Calculations on orthorhombic HfTiW2Si2 (space group #38) with PBEsol+DMFT yield a maximum PM-phase persistent d-shell moment of 0.121 Bohr magnetons, a maximum instantaneous local moment of a d shell of 1.598 Bohr magnetons and a mass enhancement factor of 1.050.
With PBEsol+DMFT, we obtain for trigonal Pb3Nb2HfO9 (space group #164) a maximum PM-phase persistent d-shell moment of 0.279 Bohr magnetons, a maximum instantaneous local moment of a d shell of 1.484 Bohr magnetons and a mass enhancement factor of 1.253.
With PBEsol+DMFT, we obtain for monoclinic PdFe2Te4 (space group #12) a maximum PM-phase persistent d-shell moment of 0.850 Bohr magnetons, a maximum instantaneous local moment of a d shell of 1.869 Bohr magnetons and a mass enhancement factor of 1.828.
With PBEsol+DMFT, we obtain for tetragonal Ti2MnCdC (space group #139) (lattice parameters set to Sc2MnCdC values) a maximum PM-phase persistent d-shell moment of 2.617 Bohr magnetons and a maximum instantaneous local moment of a d shell of 3.078 Bohr magnetons.
Calculations on orthorhombic Fe3Pt (space group #65) (lattice parameters set to Fe3Ni values) with PBEsol+DMFT yield a maximum PM-phase persistent d-shell moment of 1.748 Bohr magnetons and a maximum instantaneous local moment of a d shell of 2.315 Bohr magnetons.
With PBEsol+DMFT, we obtain for tetragonal Fe5Co2Ni (space group #139) (biaxially strained by -1% in the (001) plane) a maximum PM-phase persistent d-shell moment of 2.320 Bohr magnetons and a maximum instantaneous local moment of a d shell of 2.625 Bohr magnetons.
Calculations on rhombohedral HfTi2Cr2N5 (space group #160) ((10-10) in-plane biaxial strain of -3.6%, no out-of-plane cell relaxation) with PBEsol+DMFT yield a maximum PM-phase persistent d-shell moment of 1.927 Bohr magnetons and a maximum instantaneous local moment of a d shell of 2.453 Bohr magnetons.
Calculations on VMnCoNi (space group Pmmm) with PBEsol+DMFT yield a maximum PM-phase persistent d-shell moment of 1.209 Bohr magnetons, a maximum instantaneous local moment of a d shell of 2.292 Bohr magnetons and a mass enhancement factor of 2.180.
Calculations on orthorhombic HfRhP (space group #62) (biaxially strained by -1.5% in the (001) plane) with PBEsol+DMFT yield a maximum PM-phase persistent d-shell moment of 0.023 Bohr magnetons, a maximum instantaneous local moment of a d shell of 1.189 Bohr magnetons and a mass enhancement factor of 1.042.
Calculations on tetragonal TiCo4Ge3 (space group #139) with PBEsol+DMFT yield a maximum PM-phase persistent d-shell moment of 0.353 Bohr magnetons, a maximum instantaneous local moment of a d shell of 1.580 Bohr magnetons and a mass enhancement factor of 1.611.
With PBEsol+DMFT, we obtain for trigonal Ba3SrRh2O9 (space group #164) a maximum PM-phase persistent d-shell moment of 1.171 Bohr magnetons and a maximum instantaneous local moment of a d shell of 1.791 Bohr magnetons.
Calculations on rhombohedral CoAg (space group #166) (biaxially strained by +1.6% in the (0001) plane) with PBEsol+DMFT yield a maximum PM-phase persistent d-shell moment of 1.561 Bohr magnetons, a maximum instantaneous local moment of a d shell of 1.843 Bohr magnetons and a mass enhancement factor of 6.818.
Calculations on monoclinic MnBr2 (space group #12) with PBEsol+DMFT yield a maximum PM-phase persistent d-shell moment of 4.869 Bohr magnetons and a maximum instantaneous local moment of a d shell of 4.881 Bohr magnetons.
Calculations on tetragonal MnPt5Sb (space group #123) with PBEsol+DMFT yield a maximum PM-phase persistent d-shell moment of 3.990 Bohr magnetons and a maximum instantaneous local moment of a d shell of 4.087 Bohr magnetons.
With PBEsol+DMFT, we obtain for tetragonal VFe3 (space group #139) a maximum PM-phase persistent d-shell moment of 1.553 Bohr magnetons, a maximum instantaneous local moment of a d shell of 2.269 Bohr magnetons and a mass enhancement factor of 3.168.
Calculations on rhombohedral Fe5Co2Pt (space group #160) (biaxially strained by +4.5% in the (0001) plane) with PBEsol+DMFT yield a maximum PM-phase persistent d-shell moment of 2.436 Bohr magnetons and a maximum instantaneous local moment of a d shell of 2.700 Bohr magnetons.
Calculations on CoNi5 (space group P4/mmm) (+0.5% biaxial strain in the (001) plane) with PBEsol+DMFT yield a maximum PM-phase persistent d-shell moment of 1.112 Bohr magnetons, a maximum instantaneous local moment of a d shell of 1.707 Bohr magnetons and a mass enhancement factor of 2.352.
With PBEsol+DMFT, we obtain for NiZn7 (space group Fm-3m) a maximum PM-phase persistent d-shell moment of 0.022 Bohr magnetons, a maximum instantaneous local moment of a d shell of 0.882 Bohr magnetons and a mass enhancement factor of 1.063.
Calculations on tetragonal CrCu2 (space group #139) (lattice parameters set to CrAu2 values) with PBEsol+DMFT yield a maximum PM-phase persistent d-shell moment of 4.514 Bohr magnetons and a maximum instantaneous local moment of a d shell of 4.574 Bohr magnetons.
Calculations on cubic FePtPdCu (space group #216) with PBEsol+DMFT yield a maximum PM-phase persistent d-shell moment of 2.963 Bohr magnetons and a maximum instantaneous local moment of a d shell of 3.082 Bohr magnetons.
With PBEsol+DMFT, we obtain for cubic Mn3Si (space group #225) a maximum PM-phase persistent d-shell moment of 2.222 Bohr magnetons and a maximum instantaneous local moment of a d shell of 2.698 Bohr magnetons.
Calculations on rhombohedral Ti6GaN (space group #148) with PBEsol+DMFT yield a maximum PM-phase persistent d-shell moment of 0.192 Bohr magnetons, a maximum instantaneous local moment of a d shell of 1.634 Bohr magnetons and a mass enhancement factor of 1.275.
Calculations on hexagonal Hf6VSb2 (space group #189) ([1-100]–[0001] shear strain: +3.6%) with PBEsol+DMFT yield a maximum PM-phase persistent d-shell moment of 0.261 Bohr magnetons, a maximum instantaneous local moment of a d shell of 1.889 Bohr magnetons and a mass enhancement factor of 1.070.
Calculations on monoclinic Rh2FeSe6 (space group #12) with PBEsol+DMFT yield a maximum PM-phase persistent d-shell moment of 0.166 Bohr magnetons, a maximum instantaneous local moment of a d shell of 1.576 Bohr magnetons and a mass enhancement factor of 1.134.